Simulation summary

Rb2NaMnH6 in P-3m1
functional: AM05
minimum optical phonon frequency ω_min at the Γ point (imaginary modes negative): 62.15 cm⁻¹

BaSrSbCl in R3m
functional: DFT (PBEsol)
minimum optical phonon frequency ω_min at the Γ point (imaginary modes negative): 75.93 cm⁻¹

Fe3Pt2PdNi6 in Pmm2
functional: MACE-MPA-0 (machine-learned potential)
minimum optical phonon frequency ω_min at the Γ point (imaginary modes negative): 82.33 cm⁻¹

Cu4ZnAl in C2/m
functional: DFT (PBEsol)
minimum optical phonon frequency ω_min at the Γ point (imaginary modes negative): 123.3 cm⁻¹

In3Al2As4Sb in R3m
functional: SevenNet-l3i5 (machine-learned potential)
minimum optical phonon frequency ω_min at the Γ point (imaginary modes negative): 31.40 cm⁻¹

Cu5Zn4Sn in P4/mmm
functional: PET-OMAD-S (machine-learned potential)
minimum optical phonon frequency ω_min at the Γ point (imaginary modes negative): 40.46 cm⁻¹

Ba2AuN in R-3m
functional: MACE-MPA-0 (machine-learned potential)
minimum optical phonon frequency ω_min at the Γ point (imaginary modes negative): 53.52 cm⁻¹

Co4Pd3Ir in Immm
functional: MACE-MPA-0 (machine-learned potential)
minimum optical phonon frequency ω_min at the Γ point (imaginary modes negative): 80.21 cm⁻¹

Ag3NbSe3Te in R3m
functional: DFT (PBEsol)
minimum optical phonon frequency ω_min at the Γ point (imaginary modes negative): 41.88 cm⁻¹
energy at which optical absorption first reaches 10 per micrometre: 1.998 eV
reflectance (589 nm): 35.90 %
optical constant n at 589 nm: 3.835
imaginary refractive index (589 nm): 0.745
optical constant n at 193 nm: 2.117

Nb2NiAs in P21/m
functional: DFT (PBEsol)
minimum optical phonon frequency ω_min at the Γ point (imaginary modes negative): 102.8 cm⁻¹

Ni3AuCu2 in P6/mmm
functional: PET-OMat-S (machine-learned potential)
minimum optical phonon frequency ω_min at the Γ point (imaginary modes negative): -45.57 cm⁻¹

rutile magnesium difluoride in P42/mnm, (001) plane strained biaxially by -3%, remaining dimensions unchanged
functional: CHGNet 0.3.0 (machine-learned potential)
minimum optical phonon frequency ω_min at the Γ point (imaginary modes negative): 51.52 cm⁻¹

Mg2AgBr5 in Cmcm
functional: DFT (PBEsol)
minimum optical phonon frequency ω_min at the Γ point (imaginary modes negative): -41.94 cm⁻¹
ε_∞ (isotropic average): 3.934
n_∞ (orientational average): 1.984

CO2 in P42/mnm, at 4 GPa
functional: r2SCAN+D3(BJ)
minimum optical phonon frequency ω_min at the Γ point (imaginary modes negative): 146.2 cm⁻¹

Co2Al3 in I4/mmm
functional: DFT (PBEsol)
minimum optical phonon frequency ω_min at the Γ point (imaginary modes negative): 179.6 cm⁻¹

Co2Pt5Pd3Si5 in R3m
functional: PET-OMat-S (machine-learned potential)
minimum optical phonon frequency ω_min at the Γ point (imaginary modes negative): 35.34 cm⁻¹

ZnY2SnN4 in I-42m
functional: DFT (PBEsol)
minimum optical phonon frequency ω_min at the Γ point (imaginary modes negative): 136.0 cm⁻¹

BaRhPb3 in I4mm
functional: hybrid DFT (HSE06)
minimum optical phonon frequency ω_min at the Γ point (imaginary modes negative): 50.50 cm⁻¹

Na2BeGeSb2 in P3m1
functional: PET-OMAD-S (machine-learned potential)
minimum optical phonon frequency ω_min at the Γ point (imaginary modes negative): 34.40 cm⁻¹

Nb7Cu in I4/mmm
functional: GFN1-xTB (tight binding)
minimum optical phonon frequency ω_min at the Γ point (imaginary modes negative): 73.94 cm⁻¹

Hf2VWC4 in C2/m
functional: SevenNet-0 (machine-learned potential)
minimum optical phonon frequency ω_min at the Γ point (imaginary modes negative): 65.63 cm⁻¹

V3CrN4 in R-3m
functional: SevenNet-l3i5 (machine-learned potential)
minimum optical phonon frequency ω_min at the Γ point (imaginary modes negative): -115.6 cm⁻¹

FrK2Ag3Sb2 in R-3m
functional: DFT (r2SCAN)
minimum optical phonon frequency ω_min at the Γ point (imaginary modes negative): 41.22 cm⁻¹

Ni4Cu5Sn3 in P3m1
functional: MACE-MPA-0 (machine-learned potential)
minimum optical phonon frequency ω_min at the Γ point (imaginary modes negative): 35.27 cm⁻¹